DFT results

## electron-induced heterolysis SnCl3(OH) → SnCl3⁺ + OH⁻ in the gas phase
r²SCAN-D4//ωB97X-D3(BJ) results
remark: not checked against measurements
thermodynamic threshold energy at 0 K: 10.60 eV

## gas-phase dissociative ionization e⁻ + TaCl5(thf) → TaCl5⁺ + THF + 2 e⁻, thf: tetrahydrofuran
PBE0-D3(BJ)//ωB97X-D3(BJ) results
remark: not checked against measurements
thermodynamic threshold energy at 0 K: 11.18 eV

## reaction TiF2(NH3)(g) + e⁻ → TiF2⁻(g) + NH3(g)
PBE0-D3(BJ)//ωB97X-D3(BJ) results
remark: not checked against measurements
thermodynamic threshold energy at 0 K: 0.39 eV

## gas-phase ion-pair formation e⁻ + BMe(NEtMe) → B(NEtMe)⁺ + CH3⁻ + e⁻
CCSD(T)//ωB97X-D3(BJ) results
remark: not checked against measurements
thermodynamic threshold energy at 0 K: 10.90 eV

## gas-phase dissociative electron attachment e⁻ + GaH3(OMe2) → GaH2(OMe2)⁻ (as loosely held pieces) + H
CCSD(T)//ωB97X-D3(BJ) results
remark: not checked against measurements
thermodynamic threshold energy at 0 K: 2.69 eV

## gas-phase ion-pair formation e⁻ + BH(NEt2) → BH⁻ + NEt2⁺ (rearranged) + e⁻
ωB97M-V//ωB97X-D3(BJ) results
remark: not checked against measurements
thermodynamic threshold energy at 0 K: 9.47 eV

## the gas-phase ion-pair formation e⁻ + CoHF → CoH⁺ + F⁻ + e⁻
r²SCAN-D4//ωB97X-D3(BJ) results
remark: not checked against measurements
thermodynamic threshold energy at 0 K: 9.83 eV

## F⁺ fragment ion production via e⁻ + C3F6 → CF3CFCF + F⁺ + 2e⁻ in the gas phase, parent molecule: hexafluoropropene
r²SCAN-D4//ωB97X-D3(BJ) results
thermodynamic threshold energy at 0 K: 22.82 eV

## the gas-phase dissociative ionization e⁻ + C2F3 → C2F2 + F⁺ + 2 e⁻, parent molecule: trifluorovinyl radical
B2GP-PLYP-D3(BJ)//ωB97X-D3(BJ) results
remark: not checked against measurements
thermodynamic threshold energy at 0 K: 20.44 eV

## the gas-phase dissociative electron attachment e⁻ + ZrMeCl3 → ZrCl3 + CH3⁻
CCSD(T)//ωB97X-D3(BJ) results
remark: not checked against measurements
thermodynamic threshold energy at 0 K: 2.94 eV

## the gas-phase dissociative electron attachment e⁻ + AlMe2(OSiH3) → AlMe(OSiH3)⁻ + CH3
r²SCAN-D4//ωB97X-D3(BJ) results
remark: not checked against measurements
thermodynamic threshold energy at 0 K: 2.16 eV

## electron-impact ion-pair formation from gas-phase ZrCl3(NSi2H6) yielding ZrCl3⁻ and rearranged NSi2H6⁺
r²SCAN-D4//ωB97X-D3(BJ) results
remark: not checked against measurements; a ground state's spin is unsure
thermodynamic threshold energy at 0 K: 9.17 eV

## gas-phase ion-pair formation e⁻ + CuCp(CNMe) → CuCp⁺ + CNMe⁻ (as loosely held pieces) + e⁻, CNMe: methyl isocyanide
ωB97M-V//ωB97X-D3(BJ) results
remark: not checked against measurements
thermodynamic threshold energy at 0 K: 9.76 eV

## the gas-phase dissociative ionization e⁻ + Hf(NMe2)3(OMe) → Hf(NMe2)3⁺ + OCH3 + 2 e⁻
B2GP-PLYP-D3(BJ)//ωB97X-D3(BJ) results
remark: not checked against measurements
thermodynamic threshold energy at 0 K: 10.53 eV

## gas-phase ion-pair formation e⁻ + SiCl2(NMe2) → SiCl(NMe2)⁺ + Cl⁻ + e⁻
B2GP-PLYP-D3(BJ)//ωB97X-D3(BJ) results
remark: not checked against measurements
thermodynamic threshold energy at 0 K: 7.63 eV

## the gas-phase dissociative ionization e⁻ + GaMe2(NEt2) → GaMe(NEt2) + CH3⁺ + 2 e⁻
PBE0-D3(BJ)//ωB97X-D3(BJ) results
remark: not checked against measurements
thermodynamic threshold energy at 0 K: 13.17 eV

## ion-pair production in the gas phase (e + GeOCl → GeO⁺ + Cl⁻ + e)
r²SCAN-D4//ωB97X-D3(BJ) results
remark: not checked against measurements
thermodynamic threshold energy at 0 K: 9.01 eV

## dissociative electron capture by gaseous AlF(OH)2 to give Al(OH)2⁻ and atomic fluorine
B2GP-PLYP-D3(BJ)//ωB97X-D3(BJ) results
remark: not checked against measurements
thermodynamic threshold energy at 0 K: 5.38 eV

## gas-phase ion-pair formation e⁻ + TaCl5(NMe3) → TaCl5⁻ + NMe3⁺ + e⁻
r²SCAN-D4//ωB97X-D3(BJ) results
remark: not checked against measurements
thermodynamic threshold energy at 0 K: 6.10 eV

## electron-induced heterolysis InCl(NH2)2 → InCl(NH2)⁺ + NH2⁻ in the gas phase
r²SCAN-D4//ωB97X-D3(BJ) results
remark: not checked against measurements
thermodynamic threshold energy at 0 K: 9.74 eV

## the gas-phase dissociative ionization e⁻ + S(OH)(OEt) → S(OH) + OEt⁺ (rearranged) + 2 e⁻
PBE0-D3(BJ)//ωB97X-D3(BJ) results
remark: not checked against measurements
thermodynamic threshold energy at 0 K: 8.98 eV

## gas-phase dissociative ionization e⁻ + Ga(allyl)2 → Ga(allyl) + allyl⁺ + 2 e⁻
B2GP-PLYP-D3(BJ)//ωB97X-D3(BJ) results
remark: not checked against measurements
thermodynamic threshold energy at 0 K: 8.61 eV

## gas-phase dissociative ionization e⁻ + NiCl2(py) → NiCl(py) + Cl⁺ + 2 e⁻, py: pyridine
B2GP-PLYP-D3(BJ)//ωB97X-D3(BJ) results
remark: not checked against measurements
thermodynamic threshold energy at 0 K: 15.72 eV

## polar dissociation of an isolated AlH(AsH3) molecule to AlH⁻ and AsH3⁺ by electron impact
r²SCAN-D4//ωB97X-D3(BJ) results
remark: not checked against measurements; the neutral has a lower form
thermodynamic threshold energy at 0 K: 9.56 eV